Simulation summary

a-SiO₂ (4.1 Si-CH₃/nm²), C atom (bonded to 3 H and C; C-C 1.51 Å) of intact adsorbed AlMe2(OiPr), adsorbed at a surface density of 0.69 × 10¹⁴ per cm² by r²SCAN+rVV10 (remark: one small patch, and a learned potential made the glass) → d_min(C–H) 1.09 angstrom, maximum bond distance r_max(C–H) 1.10 angstrom, height above the topmost non-hydrogen atom of the adsorbate-free surface -0.6 angstrom